compound, system, method, remark, result
amorphous In-Ga-Zn-O (In:Ga:Zn = 4:1:1), free of defects, HSE06 on r2SCAN geometries, such values missed their lab check; a learned potential made the glass, mean size of the quadrupole coupling C_Q of ¹⁷O (mean over 7 quenched samples) 3.43 MHz; mean size of the quadrupole coupling C_Q of ¹⁷O (lowest of 7 quenched samples) 3.12 MHz; mean size of the quadrupole coupling C_Q of ¹⁷O (highest of 7 quenched samples) 3.76 MHz; scatter (1σ) of the mean size of the quadrupole coupling C_Q of ¹⁷O (over 7 quenched samples) 0.20 MHz; mean size of the quadrupole coupling C_Q of ⁶⁷Zn (mean over 7 quenched samples) 22.8 MHz; mean size of the quadrupole coupling C_Q of ⁶⁷Zn (lowest of 7 quenched samples) 17.7 MHz
amorphous In-Ga-Zn oxide (In:Ga:Zn = 1:2:1), "99 O atoms, defect-free, quenched sample 8", r2SCAN with semicore states, such values missed their lab check; a learned potential made the glass, mean size of the quadrupole coupling C_Q of ¹⁷O (over all) 3.94 MHz; mean size of the quadrupole coupling C_Q of ¹⁷O (over the 55 bonded to 3 metals) 5.08 MHz; mean size of the quadrupole coupling C_Q of ¹⁷O (over the 43 bonded to 4 metals) 2.48 MHz